Calculated properties

At the HSE06 on r2SCAN+rVV10 geometries level, a slab model of the tetragonal ZrO$_{2}$ (001) surface (P42/nmc, free-standing, 2 cation layers) (indexed on a 3.6 × 3.6 × 5.2 Å cell, with 2 × (O replaced by 2 F) on each face per 26 Å² cell) (remark: not checked against measurements; the film left that phase as it relaxed, and what it became depends on the search) shows an area-normalized excess energy ΔE/2A (average of both faces, relative to the crystal and free HF and H$_{2}$O at 0 K) of -1.326 J m⁻², an E − E$_{ref}$ (ref.: bulk monoclinic P21/c with isolated HF and H$_{2}$O at 0 K) of -973.7 meV per cation, a formation energy of the F-substituted slab from the clean slab and HF with loss of H$_{2}$O, per O replaced by 2 F (negative if favourable) of -2.008 eV and an abs(E$_{vac}$(top face) − E$_{vac}$(bottom face)) of 0.00 eV.

According to r2SCAN+rVV10, an isolated slab with 4 metal-atom layers built from bulk ferroelectric Pca21 HfO$_{2}$ in the (001) orientation (polar axis c, 1×2 cell, with 1 × (O²⁻ added on the positive face and O²⁻ taken off on the negative face) per 52 Å² cell, faces named by its polarization as cut) (remark: not checked against measurements; the film left that phase as it relaxed, and what it became depends on the search) has a slab energy in excess of the bulk crystal divided by the total area of both surfaces of 2.021 J m⁻², a ΔE$_{tot}$ w.r.t. the bulk P21/c phase of 871.1 meV per cation and a vacuum level difference between the polar faces (positive minus negative) of 0.29 eV.

According to LDA on r2SCAN+rVV10 geometries, a slab model of the tetragonal Hf$_{0.5}$Zr$_{0.5}$O$_{2}$ (110) surface (P42/nmc, free-standing, 7 cation layers) (indexed on a 3.6 × 3.6 × 5.2 Å cell, Hf and Zr in alternate planes, bare) (remark: not checked against measurements; the film left that phase as it relaxed, and what it became depends on the search) has a slab energy in excess of the bulk crystal divided by the total area of both surfaces of 1.647 J m⁻², a ΔE$_{tot}$ w.r.t. the bulk P21/c phase of 469.9 meV per cation and an abs(E$_{vac}$(top face) − E$_{vac}$(bottom face)) of 0.09 eV.

At the r2SCAN+rVV10 level, a free-standing (10-10) film of 2 cation layers cut from wurtzite (P63mc) ZnO (bare) (remark: not checked against measurements; the film left that phase as it relaxed, and what it became depends on the search) shows a slab energy in excess of the bulk crystal divided by the total area of both surfaces of 1.198 J m⁻², a ΔE vs. bulk WZ (P63mc) of 627.9 meV per cation and an abs(E$_{vac}$(top face) − E$_{vac}$(bottom face)) of 0.00 eV.